DFT results

Crystal & Theory & Remark & Thermodynamic threshold energy at 0 K [eV] \\
\hline
gas-phase ion-pair formation e⁻ + Si(O)MeF → SiMeF⁺ + O⁻ + e⁻ & PBE0-D3(BJ)//ωB97X-D3(BJ) & not checked against measurements & 13.38 \\